amorphous multicomponent oxide with In, Ga and Zn cations in a mole ratio of 2:1:2, In atom (bonded to 5 O; 3.95 Å from the defect) at interstitial H (charge -1; as a hydroxyl; nearest metals Zn at 2.4 Å, Zn at 2.4 Å, Zn at 2.6 Å, In at 2.9 Å and In at 3.0 Å) / r2SCAN meta-GGA (remark: not checked against measurements; a learned potential made the glass; it may ionize in a larger cell; metals trap two of the electrons, and in HSE06 such forms are almost never as stable as charge +1; includes a lasting rearrangement of the glass; without the cell's charged background, about 0.2 eV higher per unit of positive charge; with the core hole its sign may differ) / initial-state In 1s core-level binding energy shift relative to the In average in the defect-free film 0.06 eV / defect-induced initial-state shift in the In 1s binding energy of the same atom -0.18 eV
loss of one H atom from adsorbed NH3 to the Al/Ir-terminated IrAl(110) surface, leaving NH2* and H* / rev-vdW-DF2 (remark: not checked against measurements) / ΔE_rxn (species adsorbed separately) -0.21 eV
H_i near the Si3N4/Al0.25Ga0.75N interfaces (polar faces of Al0.25Ga0.75N), 1.7 Å into the amorphous Si3N4 from interface 1, the metal face, (0001), of Al0.25Ga0.75N against Si3N4, bonded to 1 N at charge +1, bonded to 1 Ga at charge -1 / HSE06 hybrid DFT (remark: one site in one model; the H stays a proton, with its electrons on the stack's own atoms; this method missed its lab check) / A_iso(29Si) of the atom with the highest spin population, q = 0 -974.9 MHz
wurtzite GaN with 8.33% Ca and 8.33% Si on the cation sublattice, (0001) monodomain film, in-plane biaxial strain -2%, a single quasi-random Ga40Ca4Si4N48 configuration / r2SCAN meta-GGA (remark: the same calculation in r2SCAN+rVV10 missed its lab check) / out-of-plane d33,f of a substrate-clamped film 1.09 pm/V
surface reaction CHCHCHCHCCHC(ads) + O(ads) → CCHCHCHCCHC(ads) + OH(ads) on Ni(111) / harmonic transition-state theory on r2SCAN+rVV10//rev-vdW-DF2 (remark: the same calculation in rev-vdW-DF2 missed its lab check on barriers) / log₁₀(k1/s⁻¹), forward step, per site with θ = 1 for each adsorbed reactant, T = 200 °C 2.5 / log₁₀(k1/s⁻¹), forward step, per site with θ = 1 for each adsorbed reactant, T = 300 °C 4.4 / log₁₀(k1/s⁻¹), forward step, per site with θ = 1 for each adsorbed reactant, T = 400 °C 5.8 / log10 of the backward rate constant in site⁻¹ s⁻¹ at 300 °C and unit coverages 3.8
amorphous SiOCN with 11 at.% H (Si40O40N18C10H14 model), reaction Si-C + H2O → Si-OH + H-C of one molecule with one Si-C bond, mean from a sample of 3 typical bonds / PBE0-D3(BJ) on r2SCAN+rVV10 geometries (remark: the same calculation in r2SCAN+rVV10 missed its lab check on reaction energies; the glass is a bond-switching model) / reaction energy relative to the gas-phase molecule and the pristine glass (negative = exothermic) -0.10 eV
CN adsorbed on Al/Sc-terminated Al3Sc(111), supercell area of 1.16 nm² / RPBE//rev-vdW-DF2 (remark: not checked against measurements; the surface itself rearranges; at best metastable in rev-vdW-DF2; may be far too high, as forms that rebuild the surface were set aside) / adlayer formation energy per adsorbate at 10.3 nm⁻², from CH4(g), NH3(g) and H2(g) 2.98 eV
Co (cobalt) (space group Fm-3m, no. 225), H interstitial, FM order, P_H2 = 1 bar, formation of compound phases not considered / PBEsol on rescaled RPBE geometries (remark: beyond the dilute limit, so only a formal value) / log₁₀ solubility of H (H/host atomic ratio) at 100 °C -1.9